Simulation summary

Within r²SCAN+rVV10, the reaction Ge2H6(g) → GeH3* + GeH3* (dissociative adsorption; the two halves go to facing atoms of two dimer rows) at whichever two nearby dimer atoms give the lowest path (bare Si and bare Si) on clean Si(001)-2×1, strained by +3.0% in its plane (2.51 nm² cell) is found to have a Ge-Si distance at the transition state (a bond that the reaction forms, shorter of two) of 2.75 Å, a Ge-Si distance at the transition state (a bond that the reaction forms, longer of two) of 3.14 Å, a Ge-Ge distance at the transition state (a bond that the reaction breaks) of 2.60 Å and a lower bound on the transition state's imaginary frequency of 115 cm-1.